DFT results

1. MoPt2 (Cmcm): r²SCAN optical dielectric constant (real part, 633 nm) 19, optical dielectric constant (imaginary part, 633 nm) 45
2. RbTiICl4 (C2/m): r2SCAN+rVV10 magnitude of e²qQ/h at the Ti site 7.79 MHz, highest-frequency Ti NQR line 1.67 MHz, main component V_zz of the EFG tensor at I 28.6 ×10²¹ V/m², asymmetry parameter η of the I EFG tensor 0.31, magnitude of e²qQ/h at the I site 476 MHz, highest-frequency I NQR line 140 MHz
3. YMg4Au2 (P42/mnm): r²SCAN E_f -0.52 eV per atom
4. BaV2O6 (C2/m): r2SCAN shifted to the HSE06 gap refractive index extrapolated to infinite wavelength 1.93, high-frequency dielectric constant 3.74, n at 589 nm 1.99, long-wavelength Δn 0.145, birefringence at a wavelength of 589 nm 0.147, Abbe number 23
5. CuZn13 (C2/m): r²SCAN G 20.8 GPa, Young's modulus of elasticity 58.2 GPa, negative ratio of transverse to axial strain 0.40, crystal density 7.68 g/cm^3, B 93.7 GPa, universal elastic anisotropy (A_U) 0.72
6. Cs2AgAuCl6 (I4/mmm): r2SCAN+rVV10 compression modulus 23 GPa
7. Ba3Ca4Ag4 (Immm): r²SCAN Ca–Ag nearest-neighbor distance 3.14 Å, Ba–Ag nearest-neighbor distance 3.52 Å
8. Zn2Ga2Sn (I4/mmm), 119Sn Mössbauer spectrum: r²SCAN Sn IS vs. CaSnO3 or SnO2 2.97 mm/s, nuclear quadrupole splitting of Sn -0.53 mm/s, main component V_zz of the EFG tensor at Sn 6.35 ×10²¹ V/m², asymmetry parameter η of the Sn EFG tensor 0.00
9. Na3AsSO3·7H2O (P21): r²SCAN E_f -1.22 eV per atom
10. Cu3Ag (C2/m): r²SCAN ε″ (interband, 3 eV) 6.0, ε″ (interband, 5 eV) 5.2
11. Y5Ge3O (P63/mcm): r²SCAN density of states at the Fermi level 0.34 per eV per atom
12. Cu2Ge3O8 (C2/m): r2SCAN+U maximum sphere-projected spin moment 0.73 μ_B
13. SrRhAl5 (P4/mmm): r²SCAN wavelength of the dip in reflectivity 700 nm, reflectivity at the dip 55 %
14. Cs2NaScSb2 (Ibam): r2SCAN+rVV10 compression modulus 20 GPa
15. Ca3MgRh (C2/m): r²SCAN worst-axis ρ_0λ 28.7 ×10⁻¹⁶ Ω m²
16. La2Pd4Al3Si (P-4m2): r²SCAN reflectance at 450 nm 47 %, reflectance at 550 nm 55 %, reflectance at 633 nm 61 %, reflectance at 650 nm 62 %